DFT results

crystal & case & functional & remark & mean optical permittivity \\
\hline
tetragonal polymorph of Hf₀.₅Zr₀.₅O₂ (P42/nmc) & -3% biaxial strain relative to the polar phase's (101) plane, lowest-energy orientation for this phase, one Hf₁₆Zr₁₆O₆₄ SQS cell & r2SCAN & not checked against measurements; the atoms moved further after the cell was relaxed, which leaves some stress & 4.85 \\
tetragonal P42/nmc HfO₂ with Gd substituting 6.25% of the cation sites and charge-compensating vacancies on 1.56% of the O sites & -1% biaxial strain relative to the polar phase's (001) plane, lowest-energy orientation for this phase, one Hf₃₀Gd₂O₆₃ SQS cell & r2SCAN+rVV10 & not checked against measurements; the tetragonal cell is distorted, and is tetragonal only on average; the atoms moved further after the cell was relaxed, which leaves some stress & 4.71 \\
tetragonal P42/nmc ZrO₂ with La substituting 6.25% of the cation sites and charge-compensating vacancies on 1.56% of the O sites & -2% biaxial strain relative to the polar phase's (111) plane, lowest-energy orientation for this phase, one Zr₃₀La₂O₆₃ SQS cell & PBEsol & not checked against measurements & 5.50 \\
monoclinic (P21/c) ZrO₂ with Gd on 12.5% and Ce on 6.25% of cation sites and compensating vacancies on 3.12% of O sites & fully relaxed Zr₂₆Gd₄Ce₂O₆₂ supercell, one special quasi-random structure & PBEsol & not checked against measurements & 5.24 \\
tetragonal P42/nmc Hf₀.₇₅Zr₀.₂₅O₂ with Sr substituting 6.25% of the cation sites and charge-compensating vacancies on 3.12% of the O sites & fully relaxed Hf₂₃Zr₇Sr₂O₆₂ supercell, one special quasi-random structure & HSE06 & not checked against measurements; the tetragonal cell is distorted, and is tetragonal only on average & 4.39 \\
tetragonal (P42/nmc) ZrO2 with La on 12.5% of the cation sites, Ce on 6.25% of the cation sites and compensating vacancies on 3.12% of the O sites & stress-free, one quasi-random Zr26La4Ce2O62 cell & r2SCAN & not checked against measurements; the tetragonal cell is distorted, and is tetragonal only on average & 5.08 \\
tetragonal P42/nmc Hf₀.₅Zr₀.₅O₂ with Sr substituting 3.12% of the cation sites and charge-compensating vacancies on 1.56% of the O sites & fully relaxed Zr₁₆Hf₁₅SrO₆₃ supercell, one special quasi-random structure & PBEsol & not checked against measurements & 5.31 \\
tetragonal (P42/nmc) Hf₀.₅Zr₀.₅O₂ doped with 6.25 at.% Si (cation basis) & -1% biaxial strain relative to the polar phase's (111) plane, lowest-energy orientation for this phase, one Hf₁₅Zr₁₅Si₂O₆₄ SQS cell & PBEsol & not checked against measurements; the tetragonal cell is distorted, and is tetragonal only on average & 5.20 \\
polar orthorhombic (Pca2_1) ZrO₂, La on 6.25% of cation sites, Gd on 6.25% of cation sites, compensating O vacancies on 3.12% of O sites & fully relaxed Zr₂₈La₂Gd₂O₆₂ supercell, one special quasi-random structure & PBEsol & not checked against measurements; the polar phase is strongly distorted & 5.36 \\
tetragonal (P42/nmc) Hf0.5Zr0.5O2 with Ge on 6.25% of the cation sites & clamped to the polar phase's (001) plane at 0% biaxial strain, in its own lowest orientation, one quasi-random Hf15Zr15Ge2O64 cell & PBEsol & not checked against measurements; the tetragonal cell is distorted, and is tetragonal only on average & 5.24 \\
polar orthorhombic (Pca2_1) HfO₂, Al on 6.25% of cation sites, Sc on 6.25% of cation sites, compensating O vacancies on 3.12% of O sites & fully relaxed Hf₂₈Al₂Sc₂O₆₂ supercell, one special quasi-random structure & r2SCAN+rVV10 & not checked against measurements & 4.59 \\
Lu,Nb-codoped polar orthorhombic HfO₂ (Pca2₁) with 6.25% Lu and 6.25% Nb on the cation sites & fully relaxed Hf₂₈Lu₂Nb₂O₆₄ supercell, one special quasi-random structure & LDA & not checked against measurements & 5.27 \\
polar o-HfO₂ with 6.25% of the cations replaced by Sn & fully relaxed Hf₃₀Sn₂O₆₄ supercell, one special quasi-random structure & LDA & not checked against measurements & 5.16 \\
tetragonal (P42/nmc) Hf₀.₅Zr₀.₅O₂ co-doped with Al on 6.25% and Y on 6.25% of the cation sites, with compensating vacancies on 3.12% of the O sites & fully relaxed Hf₁₄Zr₁₄Al₂Y₂O₆₂ supercell, one special quasi-random structure & LDA & not checked against measurements; the tetragonal cell is distorted, and is tetragonal only on average & 5.12 \\
tetragonal P42/nmc Hf₀.₅Zr₀.₅O₂ with Be substituting 3.12% of the cation sites and charge-compensating vacancies on 1.56% of the O sites & fully relaxed Zr₁₆Hf₁₅BeO₆₃ supercell, one special quasi-random structure & HSE06 & not checked against measurements; the tetragonal cell is distorted, and is tetragonal only on average; the cell is held, and may deform if free & 4.50 \\
polar orthorhombic (Pca21) Hf₀.₂₅Zr₀.₇₅O₂ with Gd on 12.5% of the cation sites and compensating vacancies on 3.12% of the O sites & fully relaxed Zr₂₁Hf₇Gd₄O₆₂ supercell, one special quasi-random structure & PBEsol & not checked against measurements; the polar phase is strongly distorted; a more distorted form of the stress-free polar phase is lower & 5.27 \\
monoclinic (P21/c) ZrO2 with Ga on 6.25% of the cation sites, Sc on 6.25% of the cation sites and compensating vacancies on 3.12% of the O sites & stress-free, one quasi-random Zr28Ga2Sc2O62 cell & HSE06 & not checked against measurements & 4.40 \\
monoclinic (P21/c) ZrO₂ with Y on 3.12% and Sc on 3.12% of cation sites and compensating vacancies on 1.56% of O sites & fully relaxed Zr₃₀YScO₆₃ supercell, one special quasi-random structure & PBEsol & not checked against measurements & 5.22 \\
In,Nb-codoped polar orthorhombic HfO₂ (Pca2₁) with 3.12% In and 3.12% Nb on the cation sites & fully relaxed Hf₃₀InNbO₆₄ supercell, one special quasi-random structure & r2SCAN+rVV10 & not checked against measurements & 4.79 \\
tetragonal (P42/nmc) Hf₀.₅Zr₀.₅O₂ doped with 18.8 at.% Sn (cation basis) & fully relaxed Hf₁₃Zr₁₃Sn₆O₆₄ supercell, one special quasi-random structure & LDA & not checked against measurements & 5.30 \\
monoclinic (P21/c) HfO2 with Al on 12.5% of the cation sites, Ce on 6.25% of the cation sites and compensating vacancies on 3.12% of the O sites & stress-free, one quasi-random Hf26Al4Ce2O62 cell & PBEsol & not checked against measurements & 4.95 \\
tetragonal P42/nmc HfO₂ with Y substituting 6.25% of the cation sites and charge-compensating vacancies on 1.56% of the O sites & -2% biaxial strain relative to the polar phase's (001) plane, lowest-energy orientation for this phase, one Hf₃₀Y₂O₆₃ SQS cell & LDA & not checked against measurements & 5.17 \\
Yb-doped monoclinic Hf₀.₅Zr₀.₅O₂ (P21/c) with Yb on 6.25% of cation sites and charge-compensating vacancies on 1.56% of O sites & fully relaxed Hf₁₅Zr₁₅Yb₂O₆₃ supercell, one special quasi-random structure & LDA & not checked against measurements & 5.06 \\
tetragonal P42/nmc ZrO₂ with Dy substituting 12.5% of the cation sites and charge-compensating vacancies on 3.12% of the O sites & fully relaxed Zr₂₈Dy₄O₆₂ supercell, one special quasi-random structure & r2SCAN & not checked against measurements & 4.94 \\
Ga-doped monoclinic ZrO₂ (P21/c) with Ga on 6.25% of cation sites and charge-compensating vacancies on 1.56% of O sites & +2% biaxial strain relative to the polar phase's (111) plane, lowest-energy orientation for this phase, one Zr₃₀Ga₂O₆₃ SQS cell & PBEsol & not checked against measurements & 5.41 \\
polar orthorhombic (Pca21) HfO2 with Lu on 12.5% of the cation sites and compensating vacancies on 3.12% of the O sites & stress-free, one quasi-random Hf28Lu4O62 cell & PBEsol & not checked against measurements & 4.99 \\
polar orthorhombic (Pca21) Hf0.5Zr0.5O2 with La on 3.12% of the cation sites and F on 1.56% of the anion sites & stress-free, one quasi-random Zr16Hf15LaO63F cell & r2SCAN & not checked against measurements & 4.84 \\
tetragonal (P42/nmc) HfO2 with La on 6.25% of the cation sites and Mo on 3.12% of the cation sites & stress-free, one quasi-random Hf29La2MoO64 cell & LDA & not checked against measurements; the tetragonal cell is distorted, and is tetragonal only on average & 5.34 \\
tetragonal P42/nmc HfO₂ with Pb substituting 9.38% of the cation sites and charge-compensating vacancies on 4.69% of the O sites & fully relaxed Hf₂₉Pb₃O₆₁ supercell, one special quasi-random structure & LDA & not checked against measurements; the tetragonal cell is distorted, and is tetragonal only on average & 5.36 \\
tetragonal P42/nmc ZrO₂ with Y substituting 6.25% of the cation sites and charge-compensating vacancies on 1.56% of the O sites & -3% biaxial strain relative to the polar phase's (111) plane, lowest-energy orientation for this phase, one Zr₃₀Y₂O₆₃ SQS cell & r2SCAN+rVV10 & not checked against measurements; the tetragonal cell is distorted, and is tetragonal only on average & 4.97 \\
Ge-doped m-ZrO₂ (P21/c), 6.25 cat% Ge & fully relaxed Zr₃₀Ge₂O₆₄ supercell, one special quasi-random structure & LDA & not checked against measurements & 5.26 \\
O-deficient t-ZrO₂ (P42/nmc) with 1.56% of O sites vacant and uncompensated & σ = 0, Zr₃₂O₆₃ supercell & HSE06 & not checked against measurements & 4.91 \\